{"formula": "Na5NiS4", "sg": "I-42m", "xc": "r2SCAN+rVV10", "largest atomic moment [μB]": 1.62, "magnetisation [T]": 0.00, "lead of parallel spins over the best other order [meV per magnetic atom]": -16}
{"formula": "cubic Ni8H", "sg": "Fm-3m", "xc": "r2SCAN", "largest atomic moment [μB]": 0.86, "magnetisation [T]": 0.73, "size of the spin polarisation at Fermi level [%]": 79, "lead of parallel spins over the best other order [meV per magnetic atom]": 84}
{"formula": "tetragonal Fe4Pt3Au", "sg": "P4/mmm", "xc": "PBE", "largest atomic moment [μB]": 2.98, "magnetisation [T]": 1.33, "size of the spin polarisation at Fermi level [%]": 41, "lead of parallel spins over the best other order [meV per magnetic atom]": 17}
{"formula": "monoclinic CsCuFeF6", "sg": "C2/c", "xc": "r2SCAN+U", "largest atomic moment [μB]": 4.03, "magnetisation [T]": 0.00, "lead of parallel spins over the best other order [meV per magnetic atom]": -38}
{"formula": "AgZn2(PO4)2", "sg": "Pmna", "xc": "r2SCAN", "largest atomic moment [μB]": 0.40, "magnetisation [T]": 0.00, "lead of parallel spins over the best other order [meV per magnetic atom]": -53.7}
{"formula": "K3ReH6", "sg": "Fm-3m", "xc": "r2SCAN", "largest atomic moment [μB]": 0.68, "magnetisation [T]": 0.00, "lead of parallel spins over the best other order [meV per magnetic atom]": -135}
{"formula": "Gd2Co2Ru3Ga9", "sg": "I4/mmm", "xc": "r2SCAN", "largest atomic moment [μB]": 7.10, "magnetisation [T]": 0.00, "size of the spin polarisation at Fermi level [%]": 0.0, "lead of parallel spins over the best other order [meV per magnetic atom]": -4}
{"formula": "hexagonal TiMn2AlC2", "sg": "P6_3/mmc", "xc": "r2SCAN", "largest atomic moment [μB]": 2.08, "magnetisation [T]": 0.00, "size of the spin polarisation at Fermi level [%]": 0.0, "lead of parallel spins over the best other order [meV per magnetic atom]": -40}
{"formula": "rhombohedral BaRuCl6", "sg": "R-3m", "xc": "r2SCAN+rVV10", "largest atomic moment [μB]": 1.28, "magnetisation [T]": 0.00, "lead of parallel spins over the best other order [meV per magnetic atom]": -16}
{"formula": "TiNi2B2C", "sg": "I4/mmm", "xc": "r2SCAN", "largest atomic moment [μB]": 0.22, "magnetisation [T]": 0.12, "size of the spin polarisation at Fermi level [%]": 2, "lead of parallel spins over the best other order [meV per magnetic atom]": 1}
{"formula": "Ca5LaAu2", "sg": "Pmc21", "xc": "r2SCAN", "largest atomic moment [μB]": 0.18, "magnetisation [T]": 0.05, "size of the spin polarisation at Fermi level [%]": 6, "lead of parallel spins over the best other order [meV per magnetic atom]": 15}
{"formula": "tetragonal LiFeNi2Sb2", "sg": "I-42d", "xc": "r2SCAN", "largest atomic moment [μB]": 3.09, "magnetisation [T]": 0.37, "size of the spin polarisation at Fermi level [%]": 24, "lead of parallel spins over the best other order [meV per magnetic atom]": 49}
{"formula": "triclinic Zn2Mn3RuO8", "sg": "P-1", "xc": "r2SCAN", "remark": "the magnetic order is undecided", "largest atomic moment [μB]": 3.34, "magnetisation [T]": 0.23, "lead of parallel spins over the best other order [meV per magnetic atom]": -23}
{"formula": "monoclinic NiRhO(AsO4)", "sg": "C2/c", "xc": "r2SCAN+U", "largest atomic moment [μB]": 1.69, "magnetisation [T]": 0.00, "lead of parallel spins over the best other order [meV per magnetic atom]": -8.6}
{"formula": "monoclinic SrMn2O4", "sg": "P2_1/m", "xc": "r2SCAN+U", "largest atomic moment [μB]": 3.31, "magnetisation [T]": 0.00, "lead of parallel spins over the best other order [meV per magnetic atom]": -54}
{"formula": "monoclinic SrLaMgRuO6", "sg": "Pc", "xc": "r2SCAN", "largest atomic moment [μB]": 1.55, "magnetisation [T]": 0.00, "lead of parallel spins over the best other order [meV per magnetic atom]": -30}